Computed values

compound & system & theory & remark & E_ads for reactive adsorption from the gas phase (negative if exothermic) [eV] \\
\hline
SiH2(NMe2)2 adsorbed on bare Rh(111) & coverage 1.01 per nm², reacted: split into SiC4H12N2 (on Rh) and 2 × H (on Rh), 2 Si-H bonds opened & rev-vdW-DF2 & the same calculation in r2SCAN+rVV10 missed its lab check; other products may be lower & -3.90 \\
SiMe2(NMe2)2 adsorbed on bare β-Ga2O3(010) & coverage 0.73 per nm², reacted: split into SiC4H12N (on Ga and O) and C2H6N (on Ga), 1 Si-N bond opened & RPBE-D3//r²SCAN+rVV10 & not checked against measurements; the surface is metastable, as it has a lower form; other products may be lower & -3.45 \\